Calculated properties

SCAN predicts that RuCuAl4 (P4/mmm) (ε_biax = -0.75% in the (110) plane) has a density of states within about 0.2 eV of the Fermi level of 0.324 states/eV per atom.